S2V (space group R-3m), -0.8% biaxial strain in the (0001) plane / PBEsol+SOC / net magnetic moment: 0.0 μB/atom
CoFeNi4 (space group Pmm2) / optB88-vdW / net magnetic moment: 1.1 μB/atom